[B2GP-PLYP-D3(BJ)//ωB97X-D3(BJ)] gas-phase dissociative electron attachment e⁻ + GeCl4(NHMe2) → GeCl3(NHMe2) + Cl⁻ (remark: not checked against measurements): reaction threshold energy from thermochemistry at 0 K = -0.26 eV
[PBE0-D3(BJ)//ωB97X-D3(BJ)] gas-phase dissociative electron attachment e⁻ + SnCl3(NHMe) → SnCl2(NHMe) + Cl⁻ (remark: not checked against measurements): reaction threshold energy from thermochemistry at 0 K = -0.09 eV
[CCSD(T)//ωB97X-D3(BJ)] gas-phase dissociative electron attachment e⁻ + MoMe5 → MoMe4 + CH3⁻ (remark: not checked against measurements): reaction threshold energy from thermochemistry at 0 K = 1.34 eV
[ωB97M-V//ωB97X-D3(BJ)] the gas-phase dissociative ionization e⁻ + IrFCl → IrF + Cl⁺ + 2 e⁻ (remark: not checked against measurements; includes a large, rough spin-orbit shift): reaction threshold energy from thermochemistry at 0 K = 17.04 eV